At the ωB97X-D3(BJ) level, an intermediate in the gas-phase exchange of ligands between Rh(CH2CHCH2)3 and AlH3 to give RhH(CH2CHCH2)2 and AlH2(CH2CHCH2) (singlet spin state, old bonds retained alongside the new) shows a S − S(separated reactants) at 298 K and 1 bar of -152.7 J/(mol K), a Rh···Al separation in the additional bonding contact between the reactants of 2.95 Å, a MBO(Rh–Al) for the additional bond between reactants 1 and 2 of 0.23 and an overall charge on the first reactant's atoms by Hirshfeld (stockholder) partitioning of 0.20 e. At the ωB97X-D3(BJ) level, the initial complex formed between RhCl(PF3) and HCl in the gas phase before the oxidative-addition step that yields RhHCl2(PF3) (spin multiplicity 3) shows a S − S(separated reactants) at 298 K and 1 bar of -116.2 J/(mol K), an overall charge on the first reactant's atoms by Hirshfeld (stockholder) partitioning of -0.04 e and a N_α − N_β on the first reactant fragment of 1.94. At the ωB97X-D3(BJ) (ωB97X-V for some structures) level, the reactant complex of the gas-phase abstraction Ru(chd)(CO)3 + OH → Ru(cyclo[CH2CHCHCHCHCH])(CO)3 + H2O (doublet; chd: 1,3-cyclohexadiene) shows a S − S(separated reactants) at 298 K and 1 bar of -118.3 J/(mol K). At the ωB97X-D3(BJ) level, the MoCl5···HOSiH2OSiH2OH reactant complex on the gas-phase pathway to Mo(OSiH2OSiH2OH)Cl4 + HCl (doublet; second reactant: a molecular model of a pair of neighbouring silanols; surface modeled: silica) shows a S − S(separated reactants) at 298 K and 1 bar of -186.9 J/(mol K), an overall charge on the first reactant's atoms by Hirshfeld (stockholder) partitioning of -0.14 e and a N_α − N_β on the first reactant fragment of 1.00. At the ωB97X-D3(BJ) level, the reactant complex of the gas-phase oxidative addition RhCl(CO)2 + CH3OH → RhH(CH3O)Cl(CO)2 (singlet) shows a S − S(separated reactants) at 298 K and 1 bar of -162.0 J/(mol K) and an overall charge on the first reactant's atoms by Hirshfeld (stockholder) partitioning of -0.16 e. According to ωB97X-D3(BJ), the reactant complex (RC) for SiCl3(CH2CH2CH3) + Si(OCH3)(OSiH3)3 → Si(OSiH3)3(OSiCl2(CH2CH2CH3)) + CH3Cl (gas phase) (singlet; second reactant: a molecular model of a methoxy group; surface modeled: silica) has a S − S(separated reactants) at 298 K and 1 bar of -191.5 J/(mol K) and an overall charge on the first reactant's atoms by Hirshfeld (stockholder) partitioning of 0.06 e. At the ωB97X-D3(BJ) level, the reactant complex of the gas-phase ligand exchange MoO2F2 + Al(CH3)3 → MoO2(CH3)F + Al(CH3)2F (singlet) shows a S − S(separated reactants) at 298 K and 1 bar of -178.0 J/(mol K), an O···Al separation in the additional bonding contact between the reactants of 1.95 Å, a MBO(O–Al) for the additional bond between reactants 1 and 2 of 0.46 and an overall charge on the first reactant's atoms by Hirshfeld (stockholder) partitioning of 0.09 e. At the ωB97X-D3(BJ) level, the exit-channel complex of the gas-phase MoO2F2 + AlCl3 → MoO2ClF + AlCl2F ligand exchange (spin singlet) shows a S − S(separated reactants) at 298 K and 1 bar of -166.0 J/(mol K), an O···Al separation in the additional bonding contact between the reactants of 1.88 Å, a MBO(O–Al) for the additional bond between reactants 1 and 2 of 0.62 and an overall charge on the first reactant's atoms by Hirshfeld (stockholder) partitioning of 0.04 e. According to ωB97X-D3(BJ), the product complex of the gas-phase reaction RuCp2 + SiF(OSiH3)3 → RuCpF + Si(OSiH3)3(cyclo[CHCHCHCHCH]) (singlet; second reactant: a molecular model of a fluoride; surface modeled: silica) has a S − S(separated reactants) at 298 K and 1 bar of -197.8 J/(mol K) and an overall charge on the first reactant's atoms by Hirshfeld (stockholder) partitioning of 0.44 e. According to ωB97X-D3(BJ), the product complex of the gas-phase ligand exchange NiCp2 + AlCl3 → NiCpCl + AlCpCl2 (spin multiplicity 3) has a S − S(separated reactants) at 298 K and 1 bar of -150.9 J/(mol K), a Ni···Cl separation in the additional bonding contact between the reactants of 2.44 Å, an overall charge on the first reactant's atoms by Hirshfeld (stockholder) partitioning of 0.16 e and a N_α − N_β on the first reactant fragment of 1.85. At the ωB97X-D3(BJ) level, an intermediate in the gas-phase exchange of ligands between MoBr4 and AlCl3 to give MoBr3Cl and AlBrCl2 (S = 1, with both the original and the newly formed bonds) shows a S − S(separated reactants) at 298 K and 1 bar of -156.9 J/(mol K), an overall charge on the first reactant's atoms by Hirshfeld (stockholder) partitioning of 0.15 e and a N_α − N_β on the first reactant fragment of 1.94. At the ωB97X-D3(BJ) level, the exit-channel complex of the gas-phase InCl3 + BH3 → InHCl2 + BH2Cl ligand exchange (spin singlet) shows a S − S(separated reactants) at 298 K and 1 bar of -138.9 J/(mol K), a Cl···B separation in the additional bonding contact between the reactants of 1.96 Å, a MBO(Cl–B) for the additional bond between reactants 1 and 2 of 0.79 and an overall charge on the first reactant's atoms by Hirshfeld (stockholder) partitioning of 0.20 e. At the ωB97X-D3(BJ) level, the reactant complex of the gas-phase reaction Al(CH3)3 + SiF(OH)(OSiH3)2 → Al(OSiF(OSiH3)2)(CH3)2 + CH4 (singlet; second reactant: a molecular model of a silanol beside a fluoride; surface modeled: silica) shows a S − S(separated reactants) at 298 K and 1 bar of -197.5 J/(mol K) and an overall charge on the first reactant's atoms by Hirshfeld (stockholder) partitioning of -0.22 e. According to ωB97X-D3(BJ), the reactant complex of the gas-phase reaction Hf(CH3O)(MeCp)2(CH3) + B(OH)(OSiH3)2 → Hf(OB(OSiH3)2)(MeCp)2(CH3) + CH3OH (singlet; second reactant: a molecular model of boron's hydroxyl; surface modeled: silica) has a S − S(separated reactants) at 298 K and 1 bar of -196.2 J/(mol K) and an overall charge on the first reactant's atoms by Hirshfeld (stockholder) partitioning of 0.12 e. According to ωB97X-D3(BJ), an intermediate of the gas-phase ligand exchange TaF5 + Al(N(CH3)2)3 → Ta(N(CH3)2)F4 + Al(N(CH3)2)2F (singlet spin state, old bonds retained alongside the new) has a S − S(separated reactants) at 298 K and 1 bar of -182.0 J/(mol K) and an overall charge on the first reactant's atoms by Hirshfeld (stockholder) partitioning of -0.07 e. According to ωB97X-D3(BJ), the Si(OCH3)3(CH2CH2CH3)···Si(O)(OSiH3)3 reactant complex on the gas-phase pathway to Si(OCH3)3(CH2CHCH3) + Si(OH)(OSiH3)3 (doublet; second reactant: a molecular model of a non-bridging oxygen, which is an Si-O radical; surface modeled: silica) has a S − S(separated reactants) at 298 K and 1 bar of -232.2 J/(mol K), an overall charge on the first reactant's atoms by Hirshfeld (stockholder) partitioning of 0.12 e and a N_α − N_β on the first reactant fragment of 0.08. At the ωB97X-D3(BJ) level, an intermediate of the gas-phase ligand exchange TiCl4 + AlH(CH3)2 → TiHCl3 + Al(CH3)2Cl (singlet, with both the old and the new bonds) shows a S − S(separated reactants) at 298 K and 1 bar of -157.4 J/(mol K), a Ti···Al separation in the additional bonding contact between the reactants of 3.02 Å, a MBO(Ti–Al) for the additional bond between reactants 1 and 2 of 0.21 and an overall charge on the first reactant's atoms by Hirshfeld (stockholder) partitioning of 0.00 e. At the ωB97X-D3(BJ) level, the entrance-channel complex of the gas-phase MoO2Br2 + CH3OH → MoO2(CH3O)Br + HBr protolysis (spin singlet) shows a S − S(separated reactants) at 298 K and 1 bar of -152.1 J/(mol K) and an overall charge on the first reactant's atoms by Hirshfeld (stockholder) partitioning of -0.14 e. At the ωB97X-D3(BJ) level, the reactant complex of the gas-phase reaction Hf(N(CH3)2)4 + Si(NH2)4 → Hf(NHSi(NH2)3)(N(CH3)2)3 + HN(CH3)2 (singlet; second reactant: a molecular model of an amino group; surface modeled: silicon nitride) shows a S − S(separated reactants) at 298 K and 1 bar of -237.2 J/(mol K), a Hf···N separation in the additional bonding contact between the reactants of 2.42 Å, a MBO(Hf–N) for the additional bond between reactants 1 and 2 of 0.39, a N···Si separation in the additional bonding contact between the reactants of 2.00 Å, a MBO(N–Si) for the additional bond between reactants 1 and 2 of 0.70 and an overall charge on the first reactant's atoms by Hirshfeld (stockholder) partitioning of -0.06 e. According to ωB97X-D3(BJ), the product complex of the gas-phase protolysis Rh(C2H4)2(acac) + CH3OH → Rh(C2H4)2(CH3O) + Hacac (singlet; Hacac: acetylacetone (enol), acac: acetylacetonate) has a S − S(separated reactants) at 298 K and 1 bar of -154.5 J/(mol K) and an overall charge on the first reactant's atoms by Hirshfeld (stockholder) partitioning of 0.19 e. According to ωB97X-D3(BJ), the reactant complex of the gas-phase reaction Hf(CH3O)3Cp + Si(NH2)4 → Hf(CH3O)2(NH2)Cp + Si(NH2)3(OCH3) (singlet; second reactant: a molecular model of an amino group; surface modeled: silicon nitride) has a S − S(separated reactants) at 298 K and 1 bar of -210.9 J/(mol K), a Hf···N separation in the additional bonding contact between the reactants of 2.45 Å, a MBO(Hf–N) for the additional bond between reactants 1 and 2 of 0.34 and an overall charge on the first reactant's atoms by Hirshfeld (stockholder) partitioning of -0.34 e. According to ωB97X-D3(BJ), an intermediate in the gas-phase exchange of ligands between MoOCl4 and Al(C2H5)3 to give MoO(C2H5)Cl3 and Al(C2H5)2Cl (singlet, not on the pathway, new bonds present alongside those to be cleaved) has a S − S(separated reactants) at 298 K and 1 bar of -192.3 J/(mol K), a Mo···H separation in the additional bonding contact between the reactants of 2.27 Å, a MBO(Mo–H) for the additional bond between reactants 1 and 2 of 0.13 and an overall charge on the first reactant's atoms by Hirshfeld (stockholder) partitioning of 0.19 e. According to ωB97X-D3(BJ), the reactant complex (RC) for the abstraction Zn(C2H5)2(g) + Cl(g) → Zn(C2H4)(C2H5)(g) + HCl(g) (spin doublet) has a S − S(separated reactants) at 298 K and 1 bar of -101.4 J/(mol K), a Zn···Cl separation in the additional bonding contact between the reactants of 2.14 Å, a MBO(Zn–Cl) for the additional bond between reactants 1 and 2 of 0.98, an overall charge on the first reactant's atoms by Hirshfeld (stockholder) partitioning of 0.35 e and a N_α − N_β on the first reactant fragment of 0.97. According to ωB97X-D3(BJ), the exit-channel complex of the gas-phase ZrCl4 + SiHCl3 → Zr(SiCl3)Cl3 + HCl silylation (spin singlet) has a S − S(separated reactants) at 298 K and 1 bar of -140.0 J/(mol K), a Zr···Cl separation in the additional bonding contact between the reactants of 2.74 Å, a MBO(Zr–Cl) for the additional bond between reactants 1 and 2 of 0.39 and an overall charge on the first reactant's atoms by Hirshfeld (stockholder) partitioning of -0.06 e.